Computed values

AsIn₆P₄Sb in No. 3, Pb_In (next to 1 As, 2 P and 1 Sb), 1 in 12 by DFT-r2SCAN => lattice constant a 6.086 Å, b-axis length 6.084 Å, unit cell dimension c 9.587 Å, average nearest-neighbor distance at the 4-coordinate dopant site 2.786 Å, volume change per atom 1.852 %
GeSi5 in P2/m by DFT-PBEsol => lattice constant a 5.462 Å, b-axis length 3.874 Å, unit cell dimension c 11.60 Å
Ta4C5 in I4/m by DFT-PBE => lattice constant a 7.048 Å, unit cell dimension c 4.395 Å, mass per unit volume 11.93 g/cc, mean distance to the closest neighbouring atom 2.166 Å, shortest interatomic contact 2.162 Å
Ge₂Si in No. 6, Ga_Si (site 2 of 4), 1 in 8 by DFT-r2SCAN => lattice constant a 5.590 Å, b-axis length 3.954 Å, unit cell dimension c 11.91 Å, average nearest-neighbor distance at the 4-coordinate dopant site 2.422 Å, volume change per atom 0.760 %
AlCo₂Cu₂ in No. 44 by DFT-PBEsol => lattice constant a 2.641 Å, b-axis length 3.321 Å, unit cell dimension c 13.03 Å, mass per unit volume 7.900 g/cc, mean distance to the closest neighbouring atom 2.466 Å, shortest interatomic contact 2.429 Å
HfSSe₃Zr in No. 156, under +0.75% of biaxial strain in the (0001) plane by PBE+D3(BJ) => lattice constant a 3.728 Å, unit cell dimension c 11.92 Å
CrMn₂O₄ in No. 15 by DFT-r2SCAN => lattice constant a 8.259 Å, b-axis length 8.327 Å, unit cell dimension c 6.003 Å
CdS₂Zn in No. 160 by DFT-PBEsol => lattice constant a 3.941 Å, unit cell dimension c 19.56 Å
BGa₃P₃Sb in No. 25, N_P (site 3 of 3), 1 in 12 by DFT (LDA) => lattice constant a 3.830 Å, b-axis length 3.736 Å, unit cell dimension c 10.51 Å, average nearest-neighbor distance at the 4-coordinate dopant site 1.772 Å, volume change per atom -1.224 %
MgO₄Zn₃ in No. 156, N_O (site 4 of 4), 6.25% N by DFT-PBEsol => lattice constant a 3.236 Å, unit cell dimension c 10.40 Å, average nearest-neighbor distance at the 4-coordinate dopant site 1.932 Å, volume change per atom -0.164 %
B₂Co₃Gd in No. 191, C_B, 1 in 12 by DFT (LDA) => lattice constant a 4.922 Å, unit cell dimension c 2.932 Å, average nearest-neighbor distance at the 6-coordinate dopant site 1.975 Å, volume change per atom -0.426 %
BInP₂ in No. 156, Zn_In, 1 in 9 by DFT-r2SCAN => lattice constant a 3.602 Å, unit cell dimension c 6.296 Å, average nearest-neighbor distance at the 4-coordinate dopant site 2.307 Å, volume change per atom -2.483 %
Al₆AsP₂Sb₃ in No. 8, Sn_As, 1 in 4 by DFT-PBE => lattice constant a 7.245 Å, b-axis length 12.46 Å, unit cell dimension c 7.313 Å, average nearest-neighbor distance at the 4-coordinate dopant site 2.641 Å, volume change per atom 0.834 %
CSi in No. 119, under +1% of biaxial strain in the (001) plane by DFT-PBE => lattice constant a 3.133 Å, unit cell dimension c 4.343 Å
HfSe₄Ti, atomically thin sheet by DFT-r2SCAN => lattice constant a 3.677 Å, b-axis length 6.368 Å, z_max − z_min of the atomic positions 3.105 Å
Mg2SnSiN4 in Pc by DFT-r2SCAN => lattice constant a 5.237 Å, b-axis length 6.725 Å, unit cell dimension c 5.543 Å
SnGeSeTe in R3m by DFT-PBEsol => lattice constant a 4.176 Å, unit cell dimension c 20.82 Å
GeRu₂Si in No. 4 by DFT-PBE => lattice constant a 4.807 Å, b-axis length 4.816 Å, unit cell dimension c 4.824 Å, mass per unit volume 9.006 g/cc, mean distance to the closest neighbouring atom 2.432 Å, β (conventional cell) 90.96 deg
InN₆Sc₂Y₃ in No. 10 by DFT-r2SCAN => lattice constant a 5.811 Å, b-axis length 3.362 Å, unit cell dimension c 8.209 Å, mass per unit volume 5.753 g/cc, mean distance to the closest neighbouring atom 2.329 Å, average distance d_avg from In to the 6 nearest atoms 2.435 Å
La₄Pb₃ in No. 220, Ga_Pb, 1 in 12 by DFT-r2SCAN => lattice constant a 9.890 Å, average nearest-neighbor distance at the 8-coordinate dopant site 3.368 Å, volume change per atom -1.028 %
C₂TaV in No. 123, W_V, 12.5% W by DFT-r2SCAN => lattice constant a 3.079 Å, unit cell dimension c 4.345 Å, average nearest-neighbor distance at the 6-coordinate dopant site 2.195 Å, volume change per atom 0.829 %
Se₃TeZn₄ in No. 156, Cl_Se (site 1 of 3), 8.33% Cl by DFT-r2SCAN => lattice constant a 4.114 Å, unit cell dimension c 13.38 Å, average nearest-neighbor distance at the 4-coordinate dopant site 2.624 Å, volume change per atom 1.373 %
Co₃NiSi₄ in No. 146, Au_Ni, 1 in 4 by DFT-PBEsol => lattice constant a 6.264 Å, unit cell dimension c 7.729 Å, average nearest-neighbor distance at the 13-coordinate dopant site 2.618 Å, volume change per atom 2.692 %
Bi₂FeO₆Ru in No. 146, Ge_Bi (site 2 of 2), 1 in 6 by DFT-PBE (remark: not the ground state; doubtful) => lattice constant a 5.636 Å, unit cell dimension c 13.87 Å, average nearest-neighbor distance at the 6-coordinate dopant site 2.345 Å, volume change per atom -0.853 %